DFT results

## SiCl₄/W(110)
r2SCAN+rVV10//rev-vdW-DF2 results
remark: the same calculation in rev-vdW-DF2 missed its lab check on binding energies
harmonic Gibbs free energy of adsorption at 10 Pa and 200 °C: 0.44 eV
harmonic Gibbs free energy of adsorption at 10 Pa and 300 °C: 0.67 eV
harmonic Gibbs free energy of adsorption at 10 Pa and 400 °C: 0.90 eV

## clean (001) face of HfO₂ in the monoclinic phase, C atom (bonded to 3 H and C; one of 2 alike) of intact adsorbed acetylacetone (enol), θ = 0.95 nm⁻²
PBEsol ΔSCF on r2SCAN+rVV10 geometries results
remark: its lab check passed, but had no case like this; the surface is metastable, as it has a lower form; at best metastable, as a reacted form is lower; a bond of the surface opens
C 1s binding energy (referenced to the vacuum level of the adsorbate-free surface, calibrated to one measured line): 290.10 eV

## niobium(III) nitride (NbN) (No. 187), migration of the hydrogen interstitial, highest TS for [001] diffusion, H–N coordination number 1
DFT-r2SCAN results
minimum H-N distance: 1.10 Å
distance between the H atom and the closest N site of the perfect lattice: 1.12 Å
hydrogen hopping distance: 2.90 Å

## amorphous In-Ga-Zn oxide (In:Ga:Zn = 2:1:1), O atom (of a hydroxyl; neighbours In at 2.17 Å (which has 6 O), In at 2.25 Å (6 O), In at 2.29 Å (6 O); H at 0.967 Å; 0.97 Å from the defect) at interstitial H (charge +1; as a hydroxyl; nearest metals In at 2.7 Å, In at 2.7 Å, In at 2.8 Å, In at 3.2 Å and Ga at 3.4 Å)
LAK with a full core hole on r2SCAN geometries results
remark: such values missed their lab check; a learned potential made the glass
defect-induced shift of the same atom's O K-edge onset: 2.08 eV
change in oxygen K-edge X-ray absorption centroid energy from that of the same atom without the defect: 1.17 eV

## melt-quenched amorphous InGaZnO₄ (quench rate 3 K/ps), O atom (bonded to 1 In and 2 Ga at 1.86 to 2.12 Å), pristine structure from quench run 3
LAK on r2SCAN geometries results
remark: such values missed their lab check; a learned potential made the glass
C_Q (e²qQ/h) of ¹⁷O: 4.56 MHz

## SiOCH model surface of methylated a-SiO₂ (2.8 Si-CH₃/nm², 1.4 OH/nm²), reaction O-[C4H12NSi]* + RuCp2 → O-Ru(C5H5)* + [C4H12NSi]C5H5 (RuCp2 = bis(cyclopentadienyl)ruthenium) at a full inhibitor layer of bis(dimethylamino)dimethylsilane (bound by SiMe2(NMe2)2 + H* → SiC4H12N* + C2H7N; 0.7 per nm²), surface cell area 1.45 nm²
HSE06-D3(BJ)//r2SCAN+rVV10 results
remark: not checked against measurements; a higher saddle may lie on the way; one patch of a glass that a learned potential made; the slab may have a lower form
transition-state level, with the zero of energy at the separated reactants: 3.21 eV
transition-state energy relative to the adsorbed state: 3.92 eV

## gas-phase reaction TaF4(NHMe) → TaHF4 + HN=CH2
ωB97M(2)//PBE0-D3(BJ) results
remark: not checked against measurements; the saddle lies below the separated products
one-step activation enthalpy at 298 K: 198.1 kJ/mol

## beta-gallia, arsenic at the oxygen position, 3-coordinated O site next to two Ga_tet, net charge +1, free-carrier scattering not included, orientational average
HSE06 (partly with r2SCAN force constants) + T-matrix and Boltzmann transport results
remark: the same calculation in r2SCAN missed its lab check on dopants that give free carriers; the defect's scattering is probably a little low
critical defect concentration for a 10% drop in κL at 300 K: 3.1e+19 cm⁻³
critical defect concentration for a 50% drop in κL at 300 K: 5.9e+20 cm⁻³

## two-atom system of uncharged N and La in free space, spin-polarized (unrestricted), lowest state found
scalar-relativistic r2SCAN results
⟨S**2⟩ at r = 0.5 Å: 2.01
⟨S**2⟩ at r = 0.6 Å: 0.00
⟨S**2⟩ at r = 0.7 Å: 0.00
⟨S**2⟩ at r = 0.8 Å: 2.00
⟨S**2⟩ at r = 0.9 Å: 0.00
⟨S**2⟩ at r = 1 Å: 0.00

## In-Ga-Zn oxide (amorphous, 1:1:2 metal atomic ratio), Zn atom (bonded to 4 O at 1.88 to 2.07 Å), pristine structure from quench run 2
LAK on r2SCAN geometries results
remark: such values missed their lab check; a learned potential made the glass
⁶⁷Zn quadrupolar coupling constant C_Q: 23.5 MHz

## diamond cubic elemental silicon, pair made of a substitutional gallium atom and interstitial carbon, spin-polarized, total moment 0 μB at charge state +1 and 1 μB at charge state 0, not the lowest-energy structure but a metastable one at charge state 0
HISS results
remark: it has rearranged away from the named sites; such values missed their lab check
reorganisation energy λ for q = +1, starting at the q = 0 equilibrium geometry: 0.50 eV

## bare monoclinic ZrO2(-111), ordered monolayer of the thiol C12H10S (R-SH → RS* + H*, R = biphenyl-4-yl, H* on a surface anion), 4.51 molecules per nm², 2 per cell
BEEF-vdW on rev-vdW-DF2 geometries results
remark: not checked against measurements; protons moved, so the layer isn't quite the equation's product
ΔE_rxn per molecule (vs uncoated surface + gas, negative if favourable): -1.02 eV

## surface reaction MoOCl₄_ads → MoOCl₃_ads + Cl_ads on Mo(110) with 7.1 × 10¹⁴ cm⁻² of preadsorbed CH₃, supercell area of 1.12 nm²
harmonic transition-state theory on RPBE//rev-vdW-DF2 results
remark: the barrier may be too high, as the path starts above the reactants' lowest state; the layer rearranges into a higher form than its reference, and a lower one may exist; may be too fast, as any rise to the separated fragments isn't counted
decadic logarithm of the reactive sticking coefficient at 300 °C in the absence of blocking by the layer: -14.9

## non-crystalline TiSi₂O₆, reaction Ti-O + H2O → Ti-OH + H-O of one molecule with one Ti-O bond, at one 1.81 Å bond picked as typical, with the attacked Ti bonded to 4 O, and the leaving O to 1 Si and 1 Ti at an angle of 155° to the bond, in the product
r2SCAN+rVV10 results
remark: a learned potential made the glass; the attacked bond doesn't fully break
partial charge of the attacked titanium from Bader analysis: 2.33 e
Bader charge of the leaving oxygen: -1.48 e
q_Bader(O of the molecule): -1.22 e
atoms-in-molecules (AIM) net charge of the transferred hydrogen: 0.69 e

## NH₂/NH-terminated β-Si₃N₄(0001) (6.0 NH₂ nm⁻², 6.0 NH nm⁻²), band of the C-H stretch of CH3 bonded to N (mixed with the symmetric C-H stretch of CH3 bonded to N; the 3rd highest in wavenumber of 3 such; 2 modes per cell) at the reacting site after the step N-H* + Hf(NMe2)4 → N-Hf(NMe2)3* + HNMe2, 1.5 nm² surface cell
rev-vdW-DF2 results
remark: such values missed their lab check in r2SCAN+rVV10; the product may have lower forms
intensity-weighted mean harmonic frequency: 2810 cm^-1

## gaseous Cu(vtms), name: (vinyltrimethylsilane)copper
ωB97M-V//ωB97X-D3(BJ) results
energy of the rearranged cation relative to the cation at the neutral geometry: -0.50 eV
E_anion(relaxed, weakly bound fragments) − E_anion(neutral geometry): -0.68 eV